crystal, case, method, remark, "E_B(Hf 4f7/2) (adsorbate-free surface E_vac = 0, calibrated to one experimental line) [eV]"
monoclinic HfO2(-111) hydroxylated to 2.3 bridged and 2.3 terminal OH groups/nm², "Hf atom (bonded to 4 Cl, and to 2 O of the surface) of intact adsorbed HfCl4, coverage 0.76 per nm²", HSE06 ΔSCF on r2SCAN+rVV10 geometries, "its lab check passed, but had no case like this; partly dissociated, with a bond stretched by over 18%; its calibration, in a metal, may not carry over; at best metastable, as a reacted form is lower; a bond of the surface opens; less sure for a transition metal in a compound", 22.03